{"compound": "LaPd3 (111)/Si (111) interface", "method": "r2SCAN+rVV10", "shortest distance across [Å]": 2.42, "interface dipole [eV]": -1.20}
{"compound": "Nb3Si2 (110)/CaO (100) interface, fit 2", "method": "r2SCAN+rVV10", "shortest distance across [Å]": 1.80, "interface dipole [eV]": 3.17}
{"compound": "CrB (010)/MgO (100) interface, fit 2", "method": "r2SCAN+rVV10", "shortest distance across [Å]": 2.43, "interface dipole [eV]": 1.65}
{"compound": "Al (110)/BaSi2O5 (100) interface", "method": "r2SCAN+rVV10", "shortest distance across [Å]": 1.85, "interface dipole [eV]": 3.57}
{"compound": "TiN (100)/BaZnF4 (110) interface, fit 2", "method": "r2SCAN+rVV10", "shortest distance across [Å]": 1.97, "interface dipole [eV]": -0.245}
{"compound": "Im-3m Mo(110) on Pm-3m LaAlO3(110)", "method": "r2SCAN+rVV10", "shortest distance across [Å]": 2.15, "interface dipole [eV]": 1.26}
{"compound": "LuPd (110)/AlN (10-10) interface", "method": "r2SCAN+rVV10", "shortest distance across [Å]": 2.23, "interface dipole [eV]": -0.253}
{"compound": "ZrGe2 (001)/LiBr (100) interface, fit 2", "method": "r2SCAN+rVV10", "shortest distance across [Å]": 2.85, "interface dipole [eV]": 0.362}
{"compound": "Nb3Si2 (110)/Ca3GeO (100) interface", "method": "r2SCAN+rVV10", "shortest distance across [Å]": 2.71, "interface dipole [eV]": 2.88}
{"compound": "TiN (100)/MgSb2O6 (001) interface", "method": "r2SCAN+rVV10", "shortest distance across [Å]": 1.71, "interface dipole [eV]": -2.18}
{"compound": "I4/mmm MoSi2(001) on F-43m BN(100)", "method": "r2SCAN+rVV10", "shortest distance across [Å]": 1.81, "interface dipole [eV]": 0.761}
{"compound": "Y2BiO2 (001)/SrSnO3 (010) interface", "method": "r2SCAN+rVV10", "shortest distance across [Å]": 2.30, "interface dipole [eV]": 0.386}
{"compound": "FeCo (110)/MgAl2O4 (110) interface", "method": "r2SCAN+rVV10", "shortest distance across [Å]": 1.85, "interface dipole [eV]": 0.516}
{"compound": "MgAg (110)/CdF2 (110) interface, fit 2", "method": "r2SCAN+rVV10", "shortest distance across [Å]": 1.89, "interface dipole [eV]": 0.532}
{"compound": "BaF2 (110)/SiO2 (100) [P41212] interface", "method": "r2SCAN+rVV10", "shortest distance across [Å]": 1.61}
{"compound": "tetragonal MoO2 (101)/SnO2 (101) interface", "method": "r2SCAN+rVV10", "shortest distance across [Å]": 2.04, "interface dipole [eV]": -2.10}